DFT results

* La2BiSbO6 [R3], on the lattice of Y2BiSbO6: GGA-PBEsol calculated band gap 2.80 eV
* ZrVNi2Si4 [P4mm]: PBEsol+DMFT calculated band gap 0.00 eV
* Zr2SiGeO8 [I-4m2, tetragonal]: ωB97X calculated band gap 11.87 eV
* NiTaNb2W4 [C2/m, monoclinic], biaxially strained by -3% in the (001) plane, cell otherwise fixed: WC calculated band gap 0.00 eV
* ThSi2-type YSi2: LDA (VWN) calculated band gap 0.00 eV; vs lab value: YSi2 (phase not stated): band gap = 0 eV (metallic, no gap)
* TiMn2Pt [P4/mmm, tetragonal], uudd state: vdW-DF-cx calculated band gap 0.00 eV
* RuPdNi2B2 [Fmm2]: HSE06 calculated band gap 0.00 eV
* C12F8N4S2 [C2/m, monoclinic], pressure: 4.5 GPa: rVV10 (remark: doubtful: the k-mesh, or the interpolation on it, may be too coarse) calculated band gap 0.00 eV
* YLa2O4Cl [P4/mmm, tetragonal]: HSE06 calculated band gap 3.88 eV
* AsCl5 [P2_1/c, monoclinic]: LC-ωPBE calculated band gap 8.11 eV
* Ga2S3 [R-3m, rhombohedral], pressure: 1.5 GPa: LDA calculated band gap 0.00 eV; vs lab value: Ga2S3 (α) at ambient pressure: optical gap = 3.42 eV (77 K)
* VTaFe4 [F-43m, cubic]: SCAN calculated band gap 0.00 eV
* MgHg2Zn2Te5 [C222_1, orthorhombic]: AK13 calculated band gap 1.18 eV
* In6AlP3As4 [R3m, rhombohedral], pressure: 2 GPa: r²SCAN calculated band gap 0.00 eV
* Rb2HgF6 [Fm-3m, cubic]: LDA calculated band gap 0.00 eV
* AgH4C2N3Se2 [P2_1/c, monoclinic]: GW (G0W0@PBEsol) calculated band gap 3.28 eV
* C8H8O2Te2 [P-1, triclinic], pressure: 6 GPa: rVV10 calculated band gap 0.00 eV
* Sn4SSe2Te [P4/mmm, tetragonal]: HSE06 calculated band gap 0.00 eV
* NaScS2 [R-3m, rhombohedral], -3% strain applied along the [11-20] axis: HSE06 calculated band gap 2.42 eV
* anatase TiO2 [I4_1/amd, tetragonal], applied [001]–[100] shear of +1.12%: HSE06 calculated band gap 3.70 eV; vs lab value: unstrained TiO2 (anatase, I41/amd): band gap = 3.2 eV (bulk)
* Hf5Cd4Al [P4/mmm]: HSE06 calculated band gap 0.00 eV
* V2CrRh5 [Amm2], Amm2 order with 100% unlike pairs: r2SCAN+rVV10 (remark: not the ground state) calculated band gap 0.00 eV
* BaPb6 [Cmcm, orthorhombic]: HSE06 calculated band gap 0.00 eV
* TiTaRe2Mo2 [Imm2]: LAK calculated band gap 0.00 eV
* AlGaTeSSe [Pc], +3.38% shear strain between [100] and [010]: GLLB-SC calculated band gap 3.02 eV
* Mg2Sc6O [Fm-3m]: LDA calculated band gap 0.00 eV
* Mg2CdSn2S5 [R3m, rhombohedral]: HSE06 calculated band gap 0.82 eV
* Pb2CoTeO6 [R-3, rhombohedral]: TASK calculated band gap 1.14 eV
* Ti5Fe4Au [P4/mmm, tetragonal]: HSE06 calculated band gap 0.00 eV
* Nb3WSi2C6 [P3m1, trigonal]: HSE06 calculated band gap 0.00 eV
* Sc6WO12 [R-3, rhombohedral], -2.4% (0001) biaxial strain: GGA-PBEsol calculated band gap 3.20 eV
* BeCd3SeTe3 [Amm2, orthorhombic]: HSE06 calculated band gap 1.75 eV